DFT results

amorphous HfO2 on amorphous Al2O3, O atom (bonded to 3 Al at 1.84 to 1.92 Å and 1 Hf at 2.53 Å; 1.3 Å into the amorphous Al2O3 from the interface) in a stack by PBEsol ΔSCF on HSE06 geometries (remark: atoms' shifts narrowly missed their lab check; one small model of the interface) => core-level O 1s binding-energy shift (relative to the mean line inside the amorphous Al2O3) 0.05 eV, initial-state part of the O 1s shift (relative to the mean line inside the amorphous Al2O3) 0.24 eV, final-state (screening) part of the O 1s shift (relative to the mean line inside the amorphous Al2O3) -0.19 eV
amorphous mixed oxide of indium, gallium and zinc in the atomic proportions 2:1:2, O atom (of a hydroxyl; neighbours Zn at 1.96 Å (which has 4 O), Zn at 2.01 Å (4 O), In at 2.28 Å (6 O); H at 0.981 Å; 0.98 Å from the defect) at interstitial H (charge +1; as a hydroxyl; nearest metals Zn at 2.5 Å, Zn at 2.5 Å, Ga at 2.5 Å, In at 2.7 Å and In at 3.2 Å) by r2SCAN ΔSCF (remark: a learned potential made the glass; without the cell's charged background, about 0.2 eV higher per unit of positive charge) => core-level O 1s binding-energy shift (relative to its element's mean in the defect-free film) 1.89 eV
amorphous HfO2 on monolayer WS2, O atom (bonded to 4 Hf at 2.09 to 2.69 Å; 2.7 Å from the defect's centre; 3.4 Å into the amorphous HfO2 from the interface) at an O dangling bond (backed by one Hf) (charge -1; 2.0 Å into the amorphous HfO2 from the interface) in a stack by PBEsol ΔSCF on HSE06+D3(BJ) geometries (remark: atoms' shifts narrowly missed their lab check; one small model of the interface) => core-level O 1s binding-energy shift (relative to the mean line inside the amorphous HfO2 without the defect) -0.53 eV, initial-state part of the O 1s shift (relative to the mean line inside the amorphous HfO2 without the defect) -0.44 eV, final-state (screening) part of the O 1s shift (relative to the mean line inside the amorphous HfO2 without the defect) -0.09 eV
amorphous mixed oxide of indium, gallium and zinc in the atomic proportions 10:1:1, O atom (neighbours In at 2.06 Å (which has 5 O), In at 2.11 Å (5 O), In at 2.15 Å (5 O)), defect-free, quenched sample 5 by HSE06 ΔSCF on r2SCAN geometries (remark: not checked against measurements; a learned potential made the glass) => core-level O 1s binding-energy shift (relative to its element's mean in the defect-free film) -0.56 eV
amorphous Al$_2$O$_3$ film on amorphous In$_3$GaZn$_2$O$_8$, O atom (bonded to 2 Ga at 1.81 to 1.91 Å and 1 Zn at 1.94 Å; 2.7 Å from the defect's centre; 2.3 Å into the amorphous In3GaZn2O8 from the interface) at an O vacancy with added NH (charge +3; spin moment 1 μB; 1.0 Å into the amorphous In3GaZn2O8 from the interface) in a stack by PBEsol ΔSCF on HSE06 geometries (remark: atoms' shifts narrowly missed their lab check; one small model of the interface; the mean of any spin-split line; includes a wider rearrangement of the stack; atoms move off their sites) => core-level O 1s binding-energy shift (relative to the mean line inside the amorphous In3GaZn2O8 without the defect) 0.69 eV
monoclinic HfO2(001) between TaC(001) electrodes, O atom (bonded to 2 Hf at 1.96 to 1.98 Å with an angle of 107°; 2.3 Å from the defect's centre; 3.4 Å into the monoclinic HfO2(001) from the electrode's outer plane) at an O vacancy (2.1 Å into the monoclinic HfO2(001) from the electrode's outer plane) in a stack by PBEsol ΔSCF on r2SCAN geometries (remark: atoms' shifts narrowly missed their lab check; one small model of the interface; the stack has a lower, rebuilt form; atoms move off their sites; the shift's zero is unsure by a few tenths of an eV) => core-level O 1s binding-energy shift (relative to the mean line 3 to 5.5 Å from the metal in the monoclinic HfO2(001) without the defect) -0.73 eV, initial-state part of the O 1s shift (relative to the mean line 3 to 5.5 Å from the metal in the monoclinic HfO2(001) without the defect) -0.61 eV, final-state (screening) part of the O 1s shift (relative to the mean line 3 to 5.5 Å from the metal in the monoclinic HfO2(001) without the defect) -0.12 eV
clean monoclinic HfO$_2$(001) slab, O atom (bonded to C and Si, and to 2 Hf of the surface) of intact adsorbed Si(OEt)4, coverage 0.95 per nm² by r2SCAN ΔSCF on r2SCAN+rVV10 geometries (remark: not checked against measurements; the surface is metastable, as it has a lower form; partly dissociated, with a bond stretched by over 18%; at best metastable, as a reacted form is lower) => core-level O 1s binding-energy shift (relative to O bonded to C and Si in gaseous Si(OEt)4) 0.06 eV, initial-state part of the O 1s shift (relative to O bonded to C and Si in gaseous Si(OEt)4) 1.92 eV, final-state (screening) part of the O 1s shift (relative to O bonded to C and Si in gaseous Si(OEt)4) -1.86 eV
amorphous Al$_2$O$_3$ film on amorphous InGaZn$_4$O$_7$, O atom (bonded to 2 Al at 1.85 to 1.98 Å and 2 Zn at 2.03 to 2.05 Å; 2.2 Å from the defect's centre; 0.3 Å into the amorphous Al2O3 from the interface) at an O vacancy (charge +2; 0.1 Å into the amorphous Al2O3 from the interface) in a stack by HSE06 ΔSCF (remark: atoms' shifts narrowly missed their lab check; one small model of the interface; includes a wider rearrangement of the stack) => core-level O 1s binding-energy shift (relative to the same atom without the defect) 1.00 eV
In-Ga-O in the amorphous phase (In:Ga at. ratio 1:2), O atom (neighbours Ga at 2.02 Å (which has 5 O), Ga at 2.04 Å (5 O), In at 2.17 Å (5 O), In at 2.24 Å (5 O); 2.66 Å from the defect) at an O vacancy holding one H (charge -1; as H on metal; the missing O was bonded to 3 In and 1 Ga; nearest metals Ga at 1.8 Å, In at 2.2 Å, In at 2.4 Å, In at 2.7 Å and Ga at 2.8 Å) by r2SCAN ΔSCF (remark: not checked against measurements; a learned potential made the glass; metals trap two of the electrons, and in HSE06 such forms are almost never as stable as charge +1; includes a lasting rearrangement of the glass; without the cell's charged background, about 0.2 eV higher per unit of positive charge) => core-level O 1s binding-energy shift (relative to its element's mean in the defect-free film) 0.43 eV
amorphous HfO2 between TiN(001) electrodes, O atom (bonded to 3 Hf at 1.99 to 2.19 Å; 2.2 Å from the defect's centre; 3.6 Å into the amorphous HfO2 from the electrode's outer plane) at interstitial F (1.7 Å into the amorphous HfO2 from the electrode's outer plane) in a stack by LAK ΔSCF on r2SCAN geometries (remark: atoms' shifts narrowly missed their lab check; one small model of the interface; the stack has a lower, rebuilt form; includes a wider rearrangement of the stack; atoms move off their sites; the shift's zero is unsure by a few tenths of an eV) => core-level O 1s binding-energy shift (relative to the mean line 3 to 5.5 Å from the metal in the amorphous HfO2 without the defect) -0.42 eV
amorphous SiO$_2$ film on amorphous InGaZnO$_4$, O atom (bonded to 3 Si at 1.74 to 1.77 Å; 4.5 Å from the defect's centre; 5.7 Å into the amorphous SiO2 from the interface) at an O vacancy (charge +2; 3.2 Å into the amorphous SiO2 from the interface) in a stack by r2SCAN ΔSCF on HSE06 geometries (remark: atoms' shifts narrowly missed their lab check; one small model of the interface; includes a wider rearrangement of the stack; atoms move off their sites; not converged with the cell's size) => core-level O 1s binding-energy shift (relative to the same atom without the defect) 3.20 eV
HfO$_2$/SiO$_2$ on strained Si$_{0.75}$Ge$_{0.25}$(001) with the in-plane lattice constant of Si, O atom (bonded to 2 Si at 1.61 to 1.63 Å with an angle of 149°; 2.2 Å from the defect's centre; at the Si0.75Ge0.25/SiO2 interface at the channel's lower face) at a Si dangling bond (backed by two Ge and one O) with added Br (charge 0; 0.6 Å into the amorphous SiO2 from the Si0.75Ge0.25/SiO2 interface at the channel's lower face) in a stack by HSE06 ΔSCF (remark: atoms' shifts narrowly missed their lab check; one small model of the interface; the alloy is an ordered stand-in) => core-level O 1s binding-energy shift (relative to the mean line inside the amorphous SiO2 on the channel's upper face without the defect) -1.13 eV
amorphous In-Zn oxide (In:Zn = 5:1), O atom (neighbours Zn at 2.01 Å (which has 3 O), In at 2.05 Å (6 O), Zn at 2.09 Å (4 O), In at 2.18 Å (6 O); 2.76 Å from the defect) at an O vacancy (charge 0; the missing O was bonded to 1 In and 2 Zn; nearest metals Zn at 1.6 Å, Zn at 1.6 Å, In at 1.8 Å, In at 3.1 Å and In at 3.6 Å) by HSE06 ΔSCF on r2SCAN geometries (remark: not checked against measurements; a learned potential made the glass) => core-level O 1s binding-energy shift (relative to its element's mean in the defect-free film) -0.10 eV
amorphous HfO$_2$ film on amorphous InGaZnO$_4$, O atom (bonded to 4 Hf at 2.20 to 2.46 Å; 1.3 Å from the defect's centre; 3.0 Å into the amorphous HfO2 from the interface) at an O vacancy (charge +2; 3.7 Å into the amorphous HfO2 from the interface) in a stack by r2SCAN ΔSCF on HSE06 geometries (remark: atoms' shifts narrowly missed their lab check; one small model of the interface; includes a wider rearrangement of the stack) => core-level O 1s binding-energy shift (relative to the same atom without the defect) 0.61 eV
amorphous In-Zn oxide (In:Zn = 2:1), O atom (of a hydroxyl; neighbours Zn at 1.98 Å (which has 4 O), In at 2.09 Å (5 O), In at 2.52 Å (6 O); H at 0.977 Å; 0.98 Å from the defect) at interstitial H (charge -1; as a hydroxyl; nearest metals In at 2.4 Å, In at 2.5 Å, In at 2.6 Å, Zn at 2.6 Å and In at 2.9 Å) by r2SCAN ΔSCF (remark: a learned potential made the glass; the structure isn't a minimum in HSE06; it may ionize in a larger cell; metals trap two of the electrons, and in HSE06 such forms are almost never as stable as charge +1; includes a lasting rearrangement of the glass; without the cell's charged background, about 0.2 eV higher per unit of positive charge) => core-level O 1s binding-energy shift (relative to its element's mean in the defect-free film) 1.34 eV
monoclinic ZrO2 (space group P21/c), Ge on Zr's site next to Ti on Zr's site, charge 0, atom: O with 1 Ge at 1.89 Å and 2 Zr at 2.20 to 2.23 Å, 1.9 Å from the defect by HSE06 ΔSCF on r2SCAN geometries (remark: such values missed their lab check) => core-level O 1s binding-energy shift (relative to the same site in the perfect crystal) -0.13 eV, core-level O 1s binding-energy shift (relative to the mean over O's sites in the perfect crystal) 0.12 eV
Mo(110)/monoclinic HfO$_2$(010)/Mo(110) with an excess of 5.6 O atoms nm⁻², O atom (bonded to 4 Hf at 2.12 to 2.21 Å; 2.6 Å from the defect's centre; 4.2 Å into the monoclinic HfO2(010) from the electrode's outer plane) at N on O's site (4.5 Å into the monoclinic HfO2(010) from the electrode's outer plane) in a stack by r2SCAN ΔSCF (remark: atoms' shifts narrowly missed their lab check; one small model of the interface) => core-level O 1s binding-energy shift (relative to the same atom without the defect) -0.22 eV
amorphous HfO2 on monolayer MoS2, O atom (bonded to 2 Hf at 1.91 to 1.97 Å with an angle of 122°; 2.3 Å from the defect's centre; 1.2 Å into the amorphous HfO2 from the interface) at an O vacancy (charge +2; 3.1 Å into the amorphous HfO2 from the interface) in a stack by PBEsol ΔSCF on HSE06+D3(BJ) geometries (remark: atoms' shifts narrowly missed their lab check; one small model of the interface) => core-level O 1s binding-energy shift (relative to the mean line inside the amorphous HfO2 without the defect) -0.07 eV, initial-state part of the O 1s shift (relative to the mean line inside the amorphous HfO2 without the defect) 0.13 eV, final-state (screening) part of the O 1s shift (relative to the mean line inside the amorphous HfO2 without the defect) -0.20 eV
amorphous mixed oxide of indium, gallium and zinc in the atomic proportions 1:2:1, O atom (neighbours Ga at 1.89 Å (which has 4 O), Ga at 1.94 Å (5 O), Ga at 1.95 Å (4 O); 3.29 Å from the defect) at an O vacancy (charge +2; the missing O was bonded to 1 In and 2 Ga; nearest metals Ga at 2.1 Å, Ga at 2.3 Å, In at 3.2 Å, In at 3.4 Å and Ga at 3.5 Å) by HSE06 ΔSCF on r2SCAN geometries (remark: not checked against measurements; a learned potential made the glass; the structure isn't a minimum in HSE06; includes a lasting rearrangement of the glass; without the cell's charged background, about 0.2 eV higher per unit of positive charge) => core-level O 1s binding-energy shift (relative to its element's mean in the defect-free film) 0.89 eV
amorphous mixed oxide of indium, gallium and zinc in the atomic proportions 3:2:1, O atom (neighbours Ga at 1.79 Å (which has 4 O), Zn at 1.99 Å (5 O), In at 2.17 Å (6 O); 3.92 Å from the defect) at an O vacancy (charge 0; the missing O was bonded to 2 In, 1 Ga and 1 Zn; nearest metals In at 1.7 Å, Ga at 1.8 Å, Zn at 2.2 Å, In at 2.4 Å and In at 3.4 Å) by HSE06 ΔSCF on r2SCAN geometries (remark: not checked against measurements; a learned potential made the glass) => core-level O 1s binding-energy shift (relative to its element's mean in the defect-free film) -0.36 eV
Ir(111), with a quarter layer of O in fcc hollows (2×2), O atom (bonded to C, and to Ir of the surface) of intact adsorbed Co(CO)3(NO), coverage 0.98 per nm² by PBEsol ΔSCF on r2SCAN+rVV10 geometries (remark: not checked against measurements; partly dissociated, with a bond stretched by over 18%; at best metastable, as a reacted form is lower) => core-level O 1s binding-energy shift (relative to O bonded to C in gaseous Co(CO)3(NO), after adding the adsorbate-free surface's work function) -3.52 eV
amorphous mixed oxide of indium, gallium and zinc in the atomic proportions 2:3:1, O atom (neighbours Ga at 1.82 Å (which has 4 O), In at 2.13 Å (5 O), In at 2.15 Å (6 O); 3.06 Å from the defect) at interstitial H (charge -1; as H on metal; nearest metals In at 1.9 Å, In at 2.0 Å, Ga at 2.7 Å, In at 3.1 Å and Zn at 3.2 Å) by HSE06 ΔSCF on r2SCAN geometries (remark: not checked against measurements; a learned potential made the glass; usually not the lowest form at this charge; includes a lasting rearrangement of the glass; without the cell's charged background, about 0.2 eV higher per unit of positive charge) => core-level O 1s binding-energy shift (relative to its element's mean in the defect-free film) -0.28 eV
A-lanthanum oxide, complex of a substitutional Hf impurity at the La site and an interstitial H atom (Hf$_\text{La}$–H$_\text{i}$), charge 0, on the O site with 4 La at 2.37 to 2.45 Å, atom: O with 1 Hf at 2.18 Å and 4 La at 2.67 to 2.79 Å, 2.2 Å from the defect by PBEsol ΔSCF on r2SCAN geometries (remark: such values missed their lab check) => core-level O 1s binding-energy shift (relative to the same site in the perfect crystal) 0.42 eV, core-level O 1s binding-energy shift (relative to the mean over O's sites in the perfect crystal) 0.17 eV
α-cristobalite SiO$_2$(101) surface with 4.9 single silanol groups per nm², O atom (in GeH3O3; bonded to 2 O) of the adsorbed product of the step O-GeH3* + O3 → O-GeH2(OOOH)* (earlier: Ge2H6 binds at O-H and loses GeH3 as GeH4; GeH3 = germyl), coverage 0.61 per nm² by r2SCAN ΔSCF on r2SCAN+rVV10 geometries (remark: not checked against measurements; the product may have lower forms; less sure, as electrons probably drifted into a level that the hole pulls down) => core-level O 1s binding-energy shift (relative to O bonded to 2 O in gaseous O3) -6.30 eV, final-state (screening) part of the O 1s shift (relative to O bonded to 2 O in gaseous O3) -1.79 eV
nitrided SiO$_2$ film on the polar 4H-SiC surfaces, O atom (bonded to 2 Si at 1.59 to 1.70 Å with an angle of 134°; 1.8 Å from the defect's centre; 2.1 Å into the amorphous SiO2 from the interface at the C face (000-1) of 4H-SiC) at an O vacancy (charge +2; 1.5 Å into the amorphous SiO2 from the interface at the C face (000-1) of 4H-SiC) in a stack by PBEsol ΔSCF on HSE06 geometries (remark: atoms' shifts narrowly missed their lab check; one small model of the interface; a final state kept from drawing electrons into an empty level) => core-level O 1s binding-energy shift (relative to the same atom without the defect) 1.93 eV, initial-state part of the O 1s shift (relative to the same atom without the defect) 2.41 eV, final-state (screening) part of the O 1s shift (relative to the same atom without the defect) -0.48 eV
amorphous Al$_2$O$_3$ film on a β-Ga$_2$O$_3$($\bar{2}$01) substrate, O atom (bonded to 3 Al at 1.73 to 1.86 Å; 2.4 Å from the defect's centre; 2.7 Å into the amorphous Al2O3 from the interface) at an O vacancy (charge 0; 4.4 Å into the amorphous Al2O3 from the interface) in a stack by r2SCAN ΔSCF on HSE06 geometries (remark: atoms' shifts narrowly missed their lab check; one small model of the interface; the glass has partly ordered; includes this model's interface dipole) => core-level O 1s binding-energy shift (relative to the mean line inside the β-Ga2O3 without the defect) 0.11 eV
Ga-Zn-O in the amorphous phase (Ga:Zn at. ratio 1:1), O atom (neighbours Ga at 1.86 Å (which has 4 O), Ga at 1.98 Å (5 O), Zn at 2.01 Å (4 O), Zn at 2.18 Å (5 O); 3.94 Å from the defect) at interstitial H (charge -1; as H on metal; nearest metals Zn at 1.6 Å, Zn at 1.7 Å, Ga at 3.2 Å, Ga at 3.2 Å and Ga at 3.5 Å) by LAK ΔSCF on r2SCAN geometries (remark: not checked against measurements; a learned potential made the glass; usually not the lowest form at this charge; includes a lasting rearrangement of the glass; without the cell's charged background, about 0.2 eV higher per unit of positive charge) => core-level O 1s binding-energy shift (relative to its element's mean in the defect-free film) -0.07 eV
amorphous In-Ga-Zn oxide (In:Ga:Zn = 4:1:1), O atom (of a hydroxyl; neighbours Zn at 2.06 Å (which has 4 O), Zn at 2.18 Å (4 O), In at 2.35 Å (6 O); H at 0.969 Å; 0.97 Å from the defect) at an O vacancy holding two H (charge +2; as one H on metal and a hydroxyl; the missing O was bonded to 3 In and 1 Zn; nearest metals In at 2.1 Å, In at 2.3 Å, Zn at 2.3 Å, In at 2.6 Å and Ga at 3.3 Å) by HSE06 ΔSCF on r2SCAN geometries (remark: a learned potential made the glass; without the cell's charged background, about 0.2 eV higher per unit of positive charge) => core-level O 1s binding-energy shift (relative to its element's mean in the defect-free film) 1.99 eV
Al$_2$O$_3$ on the cation-terminated (001) face of In$_{0.5}$Ga$_{0.5}$As, O atom (bonded to 3 Al at 1.76 to 1.84 Å; 3.4 Å from the defect's centre; 2.3 Å into the amorphous Al2O3 from the interface) at a Ga dangling bond (backed by two As and one O) with added F (charge 0; 0.1 Å into the In0.5Ga0.5As from the interface) in a stack by r2SCAN ΔSCF on HSE06 geometries (remark: atoms' shifts narrowly missed their lab check; one small model of the interface; the alloy is an ordered stand-in) => core-level O 1s binding-energy shift (relative to the same atom without the defect) -0.05 eV
zircon-type ZrSiO$_4$, complex of a substitutional La impurity at the Zr site and a substitutional P impurity at the Si site (LaZr–PSi), charge 0, atom: O with 1 P at 1.55 Å and 2 Zr at 2.22 to 2.31 Å, 1.5 Å from the defect by r2SCAN ΔSCF (remark: such values missed their lab check) => core-level O 1s binding-energy shift (relative to the perfect crystal) 1.06 eV, initial-state part of the O 1s shift (relative to the perfect crystal) 0.85 eV, final-state (screening) part of the O 1s shift (relative to the perfect crystal) 0.21 eV
bare (110)-oriented surface of rutile-structured SnO$_2$, O atom (in C2H3O2; bonded to C, and to Sn of the surface; one of 2 alike) of reacted acetic acid (split into C2H3O2 (on Sn) and H (on O)), coverage 0.78 per nm² by HSE06 ΔSCF on r2SCAN+rVV10 geometries (remark: not checked against measurements; other products may be lower) => core-level O 1s binding-energy shift (relative to O bonded to C in gaseous AcOH) 0.44 eV
In-Zn-O in the amorphous phase (In:Zn at. ratio 1:5), O atom (neighbours Zn at 1.92 Å (which has 4 O), Zn at 1.95 Å (3 O), Zn at 2.04 Å (4 O), Zn at 2.08 Å (4 O); 3.32 Å from the defect) at an O vacancy (charge 0; the missing O was bonded to 1 In and 3 Zn; nearest metals Zn at 1.7 Å, In at 1.8 Å, Zn at 2.1 Å, Zn at 2.2 Å and Zn at 3.2 Å) by r2SCAN ΔSCF (remark: not checked against measurements; a learned potential made the glass; includes a lasting rearrangement of the glass) => core-level O 1s binding-energy shift (relative to its element's mean in the defect-free film) 0.54 eV